Simulation summary

HgCu2SiS3Se (#8), (010) surface, 7.8 Å thick film by HSE12s+SOC (remark: doubtful: it includes the strain energy of another functional's geometry) → E_surf 0.40 J m-2